First-principles data

- Ca₃Cu₃Ga₆Sn₂Si in C2, #5: r²SCAN mean distance from Si to its 5 nearest neighbours 2.461 Å, mean distance from Sn to its 5 nearest neighbours 2.676 Å